Relaxed structures from a DFT study of these cases:
- a Si vacancy with added 2 H near the interface of Si3N4 on Si(001)
- a Si vacancy near the interface of Si3N4 on Si(001)

They can include metastable forms and reference structures, such as a clean host or a free molecule. Learned potentials proposed many of the starting structures, and made any amorphous part.

A periodic cell (H20N72Si162, charge -2), relaxed in r2SCAN:
254
Lattice="11.5491 0 0 0 11.5491 0 0.5542 0.4135 28.1478" pbc="T T T"
N 6.862 3.536 0.029
Si 6.558 8.951 0.032
N 11.399 5.031 0.104
N 6.554 10.638 0.12
H 0.114 5.991 0.293
N 4.035 3.93 0.468
N 4.153 0.223 0.572
Si 9.711 0.46 0.793
Si 9.913 4.568 0.981
Si 9.714 8.475 0.963
Si 2.478 3.455 1.146
Si 5.639 3.797 1.213
Si 2.544 11.515 1.233
Si 2.815 7.72 1.323
Si 5.643 11.412 1.408
Si 5.211 7.833 1.54
Si 9.962 2.37 2.215
Si 2.125 5.66 2.344
Si 9.767 6.397 2.378
Si 5.883 5.807 2.507
Si 9.631 10.206 2.481
Si 5.99 1.914 2.574
Si 2.162 9.633 2.57
Si 2.263 1.798 2.702
Si 5.714 9.675 2.926
Si 8.033 2.156 3.724
Si 0.184 6.053 3.701
Si 0.197 2.142 3.785
Si 7.871 6.047 3.772
Si 0.1 9.878 3.764
Si 3.965 5.767 3.889
Si 7.824 9.843 3.95
Si 4.141 1.922 4.052
Si 3.837 9.729 4.216
Si 0.183 4.101 5.108
Si 7.928 4.072 5.115
Si 0.17 7.922 5.143
Si 0.166 0.217 5.193
Si 7.892 0.263 5.226
Si 7.851 7.882 5.242
Si 4.043 3.918 5.298
Si 3.947 7.697 5.318
Si 4.003 0.115 5.492
Si 9.83 4.047 6.514
Si 9.811 0.17 6.599
Si 2.062 4.021 6.566
Si 6.016 4.019 6.556
Si 2.022 7.84 6.618
Si 5.927 7.833 6.598
Si 9.812 7.853 6.551
Si 2.013 0.193 6.691
Si 6.01 0.177 6.683
Si 9.818 2.139 7.917
Si 5.961 5.92 7.95
Si 9.819 5.938 7.927
Si 2.04 2.143 7.991
Si 5.978 2.136 7.98
Si 2.054 5.922 7.963
Si 5.972 9.749 7.976
Si 2.068 9.76 7.982
Si 9.811 9.76 7.953
Si 4.012 2.142 9.3
Si 7.914 2.134 9.314
Si 4.009 5.944 9.29
Si 7.888 5.933 9.284
Si 11.71 5.919 9.34
Si 7.888 9.73 9.337
Si 4.022 9.766 9.313
Si 11.689 2.135 9.357
Si 11.717 9.736 9.361
Si 4.02 0.175 10.607
Si 7.905 0.17 10.61
Si 11.72 0.163 10.643
Si 11.718 4.048 10.747
Si 4.001 4.056 10.688
Si 7.896 4.061 10.691
Si 4.013 7.835 10.705
Si 7.879 7.793 10.711
Si 11.722 7.803 10.75
Si 5.962 0.206 11.927
Si 2.111 0.194 11.977
Si 5.94 4.074 12.023
Si 9.804 11.658 11.99
Si 9.794 4.05 12.086
Si 2.112 4.053 12.108
Si 2.113 7.825 12.128
Si 5.939 7.8 12.079
Si 9.781 7.77 12.098
Si 5.922 2.127 13.3
Si 9.849 2.052 13.287
Si 2.056 9.842 13.348
Si 6.012 9.83 13.258
Si 2.141 2.084 13.385
Si 9.821 9.729 13.362
Si 5.895 5.892 13.549
Si 2.138 5.917 13.597
Si 9.798 5.902 13.573
Si 7.884 1.998 14.536
Si 4.076 9.954 14.527
Si 11.738 1.953 14.659
Si 7.884 9.728 14.684
Si 4.07 2.195 14.761
Si 11.696 9.857 14.755
Si 7.819 5.822 14.922
Si 11.746 5.915 14.965
Si 4.04 5.878 15.099
Si 4.139 8.165 15.954
Si 7.905 11.708 15.951
Si 4.159 11.782 16.001
Si 7.881 3.718 16.089
Si 11.721 3.801 16.081
Si 7.786 7.846 16.15
Si 11.844 7.972 16.2
Si 11.82 11.734 16.163
H 2.822 0.345 16.647
Si 3.961 3.777 16.582
H 9.622 9.784 17.113
Si 9.765 0.678 17.256
Si 9.818 3.144 17.286
Si 9.763 8.298 17.301
Si 2.372 8.559 17.383
Si 6.073 11.673 17.378
Si 5.911 8.497 17.46
Si 6.157 3.203 17.632
H 2.119 10.875 17.731
Si 1.732 3.301 17.782
N 6.102 10.099 18.172
N 2.231 10.039 18.307
N 6.276 1.53 18.458
N 1.498 1.818 18.53
N 2.743 7.343 18.566
N 5.639 7.34 18.736
H 6.353 6.616 18.783
N 9.798 3.999 18.884
N 6.636 4.32 18.945
N 1.288 4.629 18.946
H 6.856 10.058 18.869
H 11.552 7.204 18.955
Si 4.162 6.796 19.41
N 11.158 9.918 19.436
Si 9.966 11.2 19.401
N 3.999 5.07 19.466
Si 1.337 7.3 19.575
Si 9.854 8.747 19.603
Si 8.22 4.063 19.664
Si 11.325 4.269 19.775
Si 1.29 10.145 19.767
Si 0.796 1.435 20.003
N 8.773 10.104 20.119
Si 6.412 1.678 20.21
Si 5.358 4.282 20.189
N 10.686 0.885 20.291
Si 2.431 4.88 20.279
H 10.055 1.66 20.461
N 7.81 2.625 20.629
N 1.615 8.72 20.576
N 5.096 2.688 20.701
N 0.496 2.978 20.716
N 1.616 11.549 20.772
N 1.741 6.327 20.876
H 3.995 10.224 20.877
N 9.307 7.786 20.984
H 6.139 8.667 21.032
N 8.367 5.064 21.079
N 4.161 7.162 21.192
N 10.924 5.105 21.291
N 5.993 0.561 21.516
Si 2.583 7.725 21.537
H 6.501 5.777 21.601
Si 8.362 9.239 21.576
N 5.773 5.077 21.679
Si 9.572 6.169 21.668
N 6.632 9.226 21.728
N 3.08 4.365 21.833
N 3.987 10.389 21.887
Si 8.275 3.609 21.994
Si 11.231 3.531 22.071
Si 4.872 1.791 22.152
Si 4.273 5.689 22.208
Si 2.638 11.475 22.192
Si 5.698 10.571 22.28
N 3.162 1.571 22.386
N 9.765 2.814 22.402
H 11.6 8.698 22.401
Si 2.483 3.101 22.842
H 11.015 11.616 22.792
N 11.314 7.991 23.068
N 2.423 8.075 23.131
N 0.801 3.062 23.25
N 8.962 9.559 23.227
N 9.262 6.442 23.411
N 7.965 3.827 23.719
N 5.434 2.035 23.818
Si 9.813 8.102 23.813
N 2.093 10.841 23.801
N 10.888 11.55 23.804
N 8.215 0.956 23.861
Si 9.084 2.436 23.908
N 4.209 5.941 23.922
Si 1.108 7.437 23.937
N 6.05 10.822 24
N 1.347 5.794 24.114
H 4.432 7.928 24.24
Si 9.228 11.094 24.166
Si 2.667 9.257 24.313
Si 6.58 0.883 24.435
N 3.069 3.524 24.387
H 0.578 5.279 24.527
Si 8.378 5.347 24.47
Si 2.816 5.198 24.747
N 4.3 8.822 24.705
Si 0.797 11.541 24.76
Si 11.961 2.742 24.857
N 7.026 6.311 24.893
Si 5.483 5.639 25.019
N 10.251 2.517 25.09
Si 4.459 2.796 25.064
N 1.411 8.436 25.338
Si 5.554 9.775 25.281
N 1.279 1.485 25.543
N 10.095 8.399 25.549
N 5.234 4.136 25.797
N 11.929 4.079 25.927
N 8.809 10.842 25.851
N 9.107 4.912 26.009
N 11.879 10.717 26.137
N 6.572 1.008 26.186
N 3.92 1.73 26.317
Si 10.284 3.737 26.254
N 6.98 8.843 26.285
Si 11.661 9.038 26.252
Si 8.82 9.229 26.345
Si 6.755 7.079 26.446
N 2.807 5.332 26.495
N 4.751 10.579 26.526
N 5.182 6.517 26.581
Si 2.301 1.716 26.936
Si 5.034 0.635 26.997
H 4.025 10.042 26.98
Si 7.999 11.938 27.023
Si 4.435 5.058 27.073
Si 1.41 4.574 27.168
H 10.21 3.273 27.638
Si 8.578 5.097 27.678
N 7.775 6.591 27.698
Si 11.993 11.078 27.813
N 9.026 1.327 27.903
N 2.052 3.177 27.945
H 2.985 8.315 28.041
N 11.601 9.252 28.024
N 2.035 11.879 27.991
H 7.758 2.982 28.117
H 8.377 7.321 28.069
N 8.842 9.004 28.058

A periodic cell (H20N72Si162, charge -2), relaxed in r2SCAN:
254
Lattice="11.5491 0 0 0 11.5491 0 0.5542 0.4135 28.1478" pbc="T T T"
N 6.862 3.532 0.023
Si 6.561 8.947 0.034
N 11.398 5.026 0.094
N 6.554 10.635 0.115
H 0.121 5.981 0.294
N 4.037 3.927 0.465
N 4.156 0.217 0.568
Si 9.712 0.456 0.794
Si 9.916 4.561 0.979
Si 9.716 8.469 0.964
Si 2.479 3.454 1.145
Si 5.642 3.795 1.212
Si 2.546 11.513 1.232
Si 2.817 7.719 1.325
Si 5.645 11.41 1.408
Si 5.213 7.83 1.54
Si 9.964 2.366 2.215
Si 2.127 5.66 2.346
Si 9.769 6.391 2.376
Si 5.886 5.804 2.508
Si 9.633 10.202 2.48
Si 5.991 1.913 2.575
Si 2.164 9.633 2.571
Si 2.265 1.797 2.701
Si 5.717 9.673 2.925
Si 8.034 2.156 3.725
Si 0.184 6.05 3.703
Si 0.2 2.14 3.786
Si 7.874 6.045 3.773
Si 0.102 9.876 3.767
Si 3.968 5.766 3.891
Si 7.826 9.842 3.951
Si 4.143 1.924 4.054
Si 3.841 9.728 4.216
Si 0.185 4.099 5.111
Si 7.932 4.071 5.119
Si 0.17 7.92 5.146
Si 0.167 0.216 5.195
Si 7.894 0.262 5.227
Si 7.853 7.882 5.244
Si 4.047 3.919 5.305
Si 3.949 7.697 5.321
Si 4.005 0.114 5.492
Si 9.834 4.047 6.519
Si 9.812 0.17 6.601
Si 2.062 4.021 6.57
Si 6.022 4.021 6.564
Si 2.024 7.838 6.621
Si 5.93 7.833 6.603
Si 9.811 7.853 6.556
Si 2.015 0.192 6.692
Si 6.011 0.177 6.685
Si 9.819 2.138 7.92
Si 9.821 5.939 7.935
Si 2.042 2.141 7.993
Si 5.98 2.135 7.986
Si 2.056 5.922 7.968
Si 5.969 5.923 7.961
Si 2.07 9.76 7.984
Si 5.971 9.751 7.98
Si 9.808 9.762 7.958
Si 4.012 2.139 9.304
Si 7.916 2.132 9.321
Si 4.013 5.944 9.296
Si 7.895 5.938 9.302
Si 11.713 5.923 9.348
Si 7.886 9.736 9.345
Si 4.021 9.768 9.318
Si 11.69 2.134 9.36
Si 11.716 9.739 9.362
Si 4.016 0.175 10.616
Si 7.897 0.173 10.625
Si 11.721 0.163 10.647
Si 11.72 4.048 10.749
Si 4.004 4.055 10.691
Si 7.888 4.057 10.699
Si 4.018 7.835 10.707
Si 7.882 7.806 10.725
Si 11.728 7.811 10.758
Si 5.953 0.208 11.943
Si 2.106 0.192 11.987
Si 5.933 4.059 12.038
Si 9.805 11.66 11.995
Si 2.115 4.051 12.108
Si 9.793 4.052 12.084
Si 2.122 7.835 12.133
Si 5.939 7.811 12.084
Si 9.793 7.79 12.114
Si 5.877 2.118 13.334
Si 9.83 2.057 13.288
Si 5.985 9.834 13.276
Si 2.141 2.086 13.389
Si 9.828 9.747 13.395
Si 2.092 9.846 13.368
Si 5.898 5.894 13.538
Si 2.141 5.918 13.589
Si 9.794 5.906 13.57
Si 7.862 1.988 14.535
Si 11.729 1.956 14.647
Si 4.081 10.042 14.594
Si 7.871 9.74 14.689
Si 4.03 2.105 14.821
Si 11.729 9.849 14.769
Si 7.816 5.828 14.92
Si 11.745 5.918 14.956
Si 4.047 5.898 15.082
Si 4.141 8.18 15.933
Si 7.867 11.709 15.967
Si 7.864 3.717 16.077
Si 11.697 3.803 16.071
Si 7.771 7.853 16.149
Si 11.842 7.959 16.209
Si 11.828 11.748 16.16
Si 3.934 11.773 16.182
Si 3.985 3.797 16.533
H 9.629 9.782 17.113
Si 9.748 0.671 17.232
Si 9.798 3.139 17.277
Si 9.753 8.292 17.294
Si 5.994 11.679 17.333
Si 2.378 8.523 17.371
Si 5.893 8.505 17.456
Si 6.145 3.197 17.629
Si 1.791 3.456 17.723
H 2.336 10.819 17.677
H 2.086 1.176 18.045
N 6.074 10.108 18.158
N 2.242 10.007 18.297
N 6.252 1.536 18.442
N 1.665 1.916 18.607
N 2.735 7.314 18.566
N 5.636 7.343 18.737
H 6.352 6.621 18.775
H 6.845 10.085 18.836
N 9.791 4.005 18.877
N 6.629 4.323 18.941
N 1.283 4.641 18.951
H 11.544 7.194 18.966
Si 4.164 6.791 19.407
N 11.163 9.911 19.422
Si 9.969 11.189 19.364
N 3.994 5.064 19.47
Si 1.334 7.296 19.576
Si 9.854 8.739 19.595
Si 8.21 4.065 19.656
Si 1.291 10.13 19.74
Si 11.307 4.288 19.762
Si 0.807 1.428 20.054
N 8.788 10.105 20.118
N 10.705 0.895 20.229
Si 6.406 1.674 20.19
Si 5.358 4.279 20.188
Si 2.435 4.888 20.293
H 10.072 1.675 20.367
N 7.81 2.62 20.613
N 1.616 8.72 20.572
N 5.097 2.687 20.701
N 0.502 2.984 20.683
N 1.633 11.547 20.746
N 1.733 6.328 20.884
H 4.005 10.22 20.863
N 9.31 7.782 20.98
H 6.159 8.687 20.995
N 8.369 5.058 21.075
N 4.158 7.157 21.19
N 10.923 5.1 21.283
N 5.995 0.559 21.505
Si 2.584 7.724 21.536
H 6.503 5.775 21.598
Si 8.37 9.239 21.571
N 5.775 5.075 21.676
Si 9.567 6.167 21.666
N 6.64 9.225 21.716
N 3.081 4.363 21.836
N 3.994 10.383 21.874
Si 8.28 3.598 21.981
Si 4.882 1.787 22.148
Si 11.234 3.525 22.055
Si 4.278 5.689 22.209
Si 2.654 11.467 22.191
Si 5.707 10.568 22.271
N 3.166 1.566 22.376
N 9.773 2.798 22.382
H 11.6 8.694 22.4
Si 2.494 3.097 22.843
H 11.021 11.584 22.789
N 11.315 7.983 23.063
N 2.424 8.073 23.127
N 0.807 3.049 23.228
N 8.966 9.553 23.224
N 9.265 6.435 23.407
N 7.977 3.817 23.705
N 5.437 2.03 23.814
Si 9.815 8.097 23.812
N 2.094 10.836 23.788
N 10.891 11.539 23.801
N 8.22 0.949 23.854
Si 9.094 2.426 23.895
N 4.212 5.938 23.921
Si 1.11 7.433 23.934
N 6.054 10.817 23.992
N 1.349 5.79 24.11
H 4.436 7.925 24.231
Si 9.229 11.086 24.165
Si 2.671 9.251 24.311
Si 6.584 0.878 24.431
N 3.071 3.519 24.387
H 0.583 5.278 24.534
Si 8.382 5.337 24.465
Si 2.819 5.196 24.746
N 4.304 8.819 24.696
Si 11.97 2.738 24.843
Si 0.801 11.537 24.757
N 7.03 6.301 24.887
Si 5.486 5.634 25.017
N 10.261 2.512 25.073
Si 4.463 2.79 25.064
N 1.413 8.434 25.334
Si 5.561 9.77 25.275
N 1.288 1.482 25.531
N 10.098 8.395 25.546
N 5.236 4.132 25.794
N 8.811 10.836 25.847
N 11.936 4.074 25.914
N 9.11 4.898 26.002
N 11.886 10.714 26.134
N 6.576 1.003 26.181
Si 10.291 3.727 26.245
N 3.924 1.724 26.312
N 6.984 8.838 26.277
Si 11.663 9.036 26.252
Si 8.822 9.223 26.344
Si 6.761 7.074 26.441
N 2.81 5.331 26.491
N 4.752 10.575 26.515
N 5.187 6.513 26.575
Si 2.305 1.712 26.933
Si 5.038 0.628 26.995
H 4.038 10.032 26.982
Si 8.002 11.934 27.022
Si 4.438 5.055 27.071
Si 1.413 4.569 27.162
H 10.222 3.261 27.628
Si 8.582 5.088 27.674
N 7.785 6.585 27.688
Si 11.996 11.075 27.813
N 9.031 1.322 27.897
N 2.056 3.174 27.937
H 2.987 8.314 28.042
N 11.601 9.249 28.02
N 2.038 11.877 27.987
H 7.756 2.978 28.115
H 8.381 7.315 28.067
N 8.844 9.001 28.056

A periodic cell (H20N72Si162, charge -2), relaxed in r2SCAN:
254
Lattice="11.5491 0 0 0 11.5491 0 0.5542 0.4135 28.1478" pbc="T T T"
N 6.848 3.519 0.021
Si 6.558 8.935 0.025
N 11.393 5.004 0.061
N 6.559 10.625 0.112
H 0.099 5.97 0.229
N 4.029 3.924 0.448
N 4.16 0.218 0.56
Si 9.71 0.448 0.782
Si 9.921 4.542 0.964
Si 9.714 8.456 0.959
Si 2.469 3.453 1.125
Si 5.63 3.796 1.207
Si 2.55 11.517 1.225
Si 2.823 7.726 1.332
Si 5.65 11.41 1.399
Si 5.217 7.834 1.547
Si 9.965 2.364 2.212
Si 2.13 5.667 2.348
Si 9.772 6.379 2.367
Si 5.885 5.808 2.512
Si 9.633 10.198 2.474
Si 5.99 1.921 2.575
Si 2.175 9.643 2.579
Si 2.27 1.811 2.696
Si 5.725 9.683 2.927
Si 8.034 2.178 3.73
Si 0.189 6.067 3.704
Si 0.206 2.162 3.782
Si 7.877 6.06 3.778
Si 0.107 9.894 3.764
Si 3.971 5.785 3.903
Si 7.832 9.861 3.959
Si 4.146 1.951 4.058
Si 3.854 9.748 4.227
Si 0.193 4.122 5.116
Si 7.937 4.096 5.137
Si 0.177 7.942 5.149
Si 0.178 0.241 5.188
Si 7.903 0.287 5.233
Si 4.06 3.947 5.326
Si 3.963 7.719 5.342
Si 7.861 7.902 5.257
Si 4.015 0.143 5.497
Si 9.845 4.084 6.533
Si 9.831 0.21 6.599
Si 2.07 4.056 6.585
Si 6.034 4.063 6.601
Si 2.029 7.871 6.633
Si 5.947 7.864 6.636
Si 9.824 7.888 6.568
Si 2.022 0.227 6.692
Si 6.021 0.217 6.695
Si 9.837 2.173 7.929
Si 2.051 2.173 8.004
Si 5.997 2.168 8.012
Si 2.064 5.961 7.989
Si 5.993 5.966 8.02
Si 9.839 5.979 7.956
Si 2.08 9.802 7.99
Si 5.989 9.8 8.001
Si 9.835 9.813 7.956
Si 4.018 2.179 9.321
Si 7.945 2.174 9.339
Si 4.01 5.997 9.334
Si 4.028 9.823 9.329
Si 7.922 9.813 9.347
Si 11.703 2.177 9.378
Si 7.943 5.995 9.363
Si 11.725 5.973 9.382
Si 0.186 9.795 9.377
Si 4.022 0.223 10.645
Si 7.938 0.231 10.664
Si 11.741 0.215 10.679
Si 4.002 4.091 10.712
Si 7.934 4.08 10.741
Si 4.019 7.91 10.735
Si 7.947 7.918 10.748
Si 11.735 4.088 10.776
Si 11.754 7.88 10.784
Si 2.115 0.25 12.036
Si 5.973 0.272 11.952
Si 5.951 4.112 12.026
Si 5.981 7.908 12.049
Si 9.848 0.177 12.061
Si 2.115 4.095 12.148
Si 9.838 4.076 12.157
Si 2.123 7.921 12.189
Si 9.849 7.915 12.178
Si 5.888 2.182 13.336
Si 6.009 9.903 13.285
Si 9.901 2.078 13.418
Si 2.159 2.135 13.458
Si 5.94 5.991 13.451
Si 2.097 9.938 13.466
Si 9.921 9.874 13.537
Si 2.161 5.983 13.603
Si 9.803 5.991 13.562
Si 7.862 2.053 14.547
Si 4.117 10.141 14.624
Si 7.886 9.791 14.702
Si 11.814 2.036 14.849
Si 4.06 2.214 14.854
Si 7.809 5.895 14.88
Si 11.732 5.995 14.932
Si 4.138 6.007 14.995
Si 11.822 10.004 15.041
Si 4.144 8.239 15.907
Si 7.746 11.761 15.95
Si 7.852 3.803 16.061
Si 11.767 3.953 16.129
Si 7.746 7.894 16.137
Si 3.818 0.322 16.197
Si 11.835 7.966 16.244
Si 4.033 4.03 16.455
Si 11.606 0.418 16.636
H 9.575 9.761 17.16
Si 9.78 3.237 17.261
Si 9.727 8.268 17.288
Si 5.875 11.737 17.333
Si 9.454 0.77 17.408
Si 2.378 8.467 17.359
Si 5.868 8.552 17.453
Si 6.13 3.284 17.614
Si 1.985 3.624 17.6
H 2.419 10.776 17.683
H 1.69 1.22 18.126
N 6.013 10.163 18.148
N 0.747 0.823 18.288
N 2.216 9.949 18.252
N 6.203 1.592 18.417
N 2.729 7.273 18.556
N 5.628 7.379 18.726
N 9.763 4.074 18.844
H 6.361 6.676 18.775
H 6.777 10.144 18.834
N 6.633 4.354 18.961
N 1.303 4.657 18.98
H 11.513 7.158 18.969
Si 4.168 6.8 19.4
N 11.063 9.869 19.407
N 4.011 5.077 19.48
Si 9.772 11.075 19.455
Si 1.314 7.256 19.564
Si 9.816 8.625 19.592
Si 8.21 4.07 19.661
Si 11.317 4.217 19.69
Si 1.224 10.119 19.664
Si 0.426 1.124 20.02
N 8.645 9.913 20.077
Si 6.389 1.679 20.167
Si 5.364 4.288 20.204
Si 2.446 4.919 20.289
N 11.906 2.765 20.487
N 1.574 8.714 20.519
N 10.405 0.631 20.555
N 7.807 2.6 20.589
N 5.104 2.693 20.714
H 9.803 1.412 20.8
H 3.978 10.218 20.825
N 1.542 11.499 20.75
N 1.731 6.34 20.904
N 9.312 7.682 20.998
H 6.079 8.612 21.045
N 8.387 5.013 21.105
N 10.965 4.978 21.249
N 4.149 7.174 21.177
N 5.983 0.527 21.469
Si 2.567 7.76 21.505
H 6.507 5.779 21.624
Si 8.31 9.115 21.582
N 5.77 5.088 21.69
Si 9.623 6.078 21.681
N 3.073 4.349 21.817
N 6.579 9.149 21.755
N 3.957 10.37 21.837
Si 11.232 3.378 21.944
Si 8.279 3.546 21.98
Si 4.878 1.754 22.131
Si 4.263 5.704 22.196
Si 2.607 11.446 22.162
N 3.167 1.533 22.342
Si 5.675 10.537 22.254
N 9.76 2.731 22.373
H 11.576 8.676 22.384
Si 2.503 3.062 22.803
H 10.991 11.515 22.776
N 11.309 7.955 23.044
N 0.809 2.964 23.138
N 2.415 8.086 23.104
N 8.937 9.483 23.218
N 9.31 6.362 23.423
N 7.98 3.763 23.705
N 8.209 0.903 23.843
N 5.43 2.003 23.797
Si 9.817 8.044 23.811
N 2.083 10.825 23.781
N 10.873 11.479 23.792
Si 9.094 2.374 23.89
N 4.202 5.929 23.909
Si 1.113 7.419 23.906
N 6.029 10.797 23.976
N 1.355 5.774 24.066
Si 9.212 11.033 24.149
H 4.412 7.906 24.24
Si 2.657 9.246 24.302
Si 6.574 0.851 24.419
N 3.055 3.493 24.358
H 0.571 5.256 24.443
Si 8.39 5.282 24.465
Si 2.812 5.174 24.718
N 4.286 8.804 24.699
Si 0.785 11.512 24.745
Si 11.983 2.716 24.782
N 7.041 6.263 24.872
N 10.277 2.477 25.049
Si 4.451 2.767 25.04
Si 5.486 5.613 24.994
N 1.404 8.412 25.317
Si 5.549 9.751 25.267
N 1.28 1.462 25.508
N 10.097 8.367 25.543
N 5.225 4.11 25.767
N 8.804 10.807 25.839
N 11.949 4.056 25.855
N 9.11 4.841 26.005
N 11.887 10.694 26.132
N 6.574 0.983 26.168
Si 10.315 3.687 26.225
Si 11.661 9.014 26.244
N 3.917 1.705 26.295
N 6.98 8.812 26.272
Si 8.819 9.196 26.338
Si 6.767 7.046 26.424
N 2.807 5.313 26.464
N 4.757 10.557 26.52
N 5.191 6.491 26.554
Si 2.295 1.695 26.912
Si 5.035 0.616 26.984
Si 4.433 5.038 27.047
H 4.03 10.021 26.974
Si 8.002 11.916 27.008
Si 1.407 4.549 27.123
H 10.302 3.243 27.618
Si 8.582 5.058 27.667
N 7.793 6.56 27.67
Si 11.996 11.059 27.807
N 9.034 1.312 27.877
N 2.049 3.162 27.916
H 2.995 8.326 28.05
N 11.601 9.232 28.017
N 2.037 11.867 27.983
H 7.733 2.962 28.113
H 8.382 7.293 28.057
N 8.841 8.982 28.053
